First-principles data

Rb (space group I4/mmm) | MS1 | calculated band gap: 0.00 eV [measured: Rb (Im-3m): band gap = 0 eV (a metal, no gap)]
RhTi7 (space group Immm, orthorhombic) | BEEF-vdW (remark: doubtful: it includes the strain energy of another functional's geometry) | ΔE_f: -0.19 eV/atom
PtS2 (space group R-3m, rhombohedral) | r2SCAN+D3(BJ) | calculated lowest direct bandgap: 1.199 eV
Pd2YSi(100) slab (space group Pnma, orthorhombic), 10.9 Å slab | r2SCAN | density of states within about 0.2 eV of the Fermi energy: 0.554 states/eV per atom
YBr3, neutral V(Br) in a sheet, 32-atom host supercell | HSEsol (remark: doubtful: the cell's symmetry or starting geometry may have kept it from a lower structure) | conduction band minimum below the vacuum level: 3.31 eV
Zn5Cd5S8Se2 (space group Cm, monoclinic), Bi(Se) (site 2 of 2), 1/4 substitution | PBEsol | calculated HOMO-LUMO gap: 0.000 eV
PdPt2Ge (space group Fmmm, orthorhombic), Ag(Pt) (13-fold site), 1/16 substitution | r2SCAN | substitution energy: 0.63 eV
NiPtCa2N (space group P4/mmm, tetragonal), neutral V(Ca), 30-atom host supercell | PBEsol | density of states within about 0.4 eV of the Fermi energy: 0.412 states/eV per atom